Task: estimate the r2SCAN result for FeTa2S6 [P-3].
Answer: largest local moment 3.41 μ_B, net magnetization 0.00 T and lowest energy among non-FM spin configurations, referenced to FM -14 meV per magnetic atom

Task: estimate the r²SCAN+rVV10 result for PdCl3 [R-3].
Answer: total magnetic moment per atom 0.0 μB per atom

Q: What does r2SCAN give for CuCoO3 [R-3]?
A: The formation energy per atom is -1.0 eV per atom.

Task: estimate the r2SCAN result for MgPb₅ [P3̄m1, No. 164] (ISPIN = 1).
Answer: formation energy per atom 0.0 eV per atom